Computed values

C3H3IN2O3 (P21/m)
functional: HSE12+SOC
remark: doubtful
directionally averaged hole effective mass (harmonic mean): 2.016 m_e

4H-SiC (P63mc)
functional: BLYP
directionally averaged hole effective mass (harmonic mean): 0.642 m_e
lab value: hole mass = 1 m_e (4H, 300 K)

monoclinic BiFeTe (#14), in the FeSbTe lattice
functional: AM05
remark: doubtful: the gap is so narrow that the bands may be inverted
directionally averaged hole effective mass (harmonic mean): 0.485 m_e

rhombohedral ordered Zr0.25Hf0.75Se2 (#166)
functional: rev-vdW-DF2
remark: doubtful: the gap is so narrow that the bands may be inverted
directionally averaged hole effective mass (harmonic mean): 0.243 m_e

trigonal Al5InP2As4 (#156)
functional: r²SCAN+D3(BJ)
directionally averaged hole effective mass (harmonic mean): 0.310 m_e
median optical transition energy: 4.853 eV

β-Al2TiO5 (Cmcm), +2% uniaxial strain along [001]
functional: vdW-DF2
directionally averaged hole effective mass (harmonic mean): 1.108 m_e

Cd3BiCl3 (Pm)
functional: PBEsol
remark: doubtful: the cells may differ in a second way, such as a distortion that only some of them made, so their differences needn't come from the stated change
directionally averaged hole effective mass (harmonic mean): 0.226 m_e
VRH shear modulus G: 5.63 GPa
E_Hill: 15.01 GPa

monoclinic Ti2AgLi3Cs4Te8 (#5), (001) plane strained biaxially by +1%
functional: PBEsol
directionally averaged hole effective mass (harmonic mean): 0.710 m_e
elastic strain energy: 0.550 meV/atom
average in-plane stress (tensile positive): 0.280 GPa

tetragonal Sn2LaKO6 (#123), +2.4% [100] uniaxial strain, lateral dimensions fixed
functional: SCAN
remark: doubtful
directionally averaged hole effective mass (harmonic mean): 1.858 m_e

tetragonal TlCs2Cl5 (#107), -0.75% [110] uniaxial strain
functional: r²SCAN
directionally averaged hole effective mass (harmonic mean): 2.305 m_e
elastic strain energy: 0.130 meV/atom
uniaxial tensile stress (negative in compression): -0.086 GPa

InS (Pnnm), +3% uniaxial strain along [100]
functional: TASK
remark: doubtful
directionally averaged hole effective mass (harmonic mean): 0.694 m_e

tetragonal CHN
functional: r²SCAN+rVV10
remark: doubtful
directionally averaged hole effective mass (harmonic mean): 2.525 m_e